crystal  space group  case  method  remark  surface formation energy [J m-2]
ScNi₈Ca₃O₁₆  Pm, monoclinic  (201) surface  r²SCAN  -  1.6
CuGaGeSiAs2P2  P1  (1-10) surface  r²SCAN  may be polar  0.9
Nb₂NiO₆  P2₁/c, monoclinic  (110) surface  r2SCAN+U  -  0.9
Au₃PbRbSi₂Te₆  P312, trigonal  (213̄0) surface  r2SCAN+rVV10  perhaps lowered by a distortion  0.3